Computed values

We ran HSE06 hybrid DFT on the complex formed by an interstitial H atom and La incorporated on the Hf sublattice in zircon-type hafnium silicate (charge +2, spin 1, about C1 symmetry, nucleus: O with 1 Si at 1.65 Å and 1 Hf at 2.09 Å, with the most spin) (remark: the defect's images may have set the spin's place) and found that its smallest-magnitude principal value of the ¹⁷O hyperfine tensor is 15.9 MHz, its principal component of A(¹⁷O) with the second-largest magnitude is 16.4 MHz, its oxygen-17 hyperfine interaction tensor eigenvalue farthest from zero is -120 MHz and its core contribution to the ¹⁷O Fermi contact term is 38.4 MHz. When the complex formed by a missing O atom and Si incorporated on the La sublattice in hexagonal lanthanum oxide (#164) (charge +2, spin 1/2, on the O site with 6 La at a mean 2.73 Å, about Cs symmetry, nucleus: O with 1 Si at 1.65 Å and 3 La at 2.65 to 2.84 Å, 5.35 Å from the atom with the most spin, mean of 2 alike) is calculated with HSE06 hybrid DFT, the smallest-magnitude principal value of the ¹⁷O hyperfine tensor is -5.31 MHz, the principal component of A(¹⁷O) with the second-largest magnitude is -5.46 MHz, the oxygen-17 hyperfine interaction tensor eigenvalue farthest from zero is -9.24 MHz and the core contribution to the ¹⁷O Fermi contact term is 0.85 MHz. When the complex formed by a missing O atom and Y incorporated on the Zr sublattice in HfZrO4 (HZO) (#7) (polar orthorhombic phase, Hf and Zr in alternate (001) planes, charge 0, spin 1/2, on the O site with 1 Hf and 2 Zr at a mean 2.11 Å, about C1 symmetry, nucleus: O with 2 Zr at 2.10 to 2.36 Å and 2 Hf at 2.17 to 2.20 Å, 2.2 Å from the atom with the most spin) is calculated with HSE06 hybrid DFT, the smallest-magnitude principal value of the ¹⁷O hyperfine tensor is -8.19 MHz, the principal component of A(¹⁷O) with the second-largest magnitude is -8.38 MHz, the oxygen-17 hyperfine interaction tensor eigenvalue farthest from zero is -22.4 MHz and the core contribution to the ¹⁷O Fermi contact term is 3.04 MHz. When the complex formed by a missing O atom and Mg incorporated on the Hf sublattice in HfO2 (hafnium oxide) (#29) (charge +1, spin 1/2, on the O site with 3 Hf at a mean 2.10 Å, about C1 symmetry, nucleus: O with 4 Hf at 2.14 to 2.21 Å, 2.69 Å from the atom with the most spin) is calculated with HSE06 hybrid DFT (remark: this charge is never the stable one; the electron may be partly the host's own), the smallest-magnitude principal value of the ¹⁷O hyperfine tensor is 0.16 MHz, the principal component of A(¹⁷O) with the second-largest magnitude is 0.20 MHz, the oxygen-17 hyperfine interaction tensor eigenvalue farthest from zero is -13.6 MHz and the core contribution to the ¹⁷O Fermi contact term is 3.55 MHz.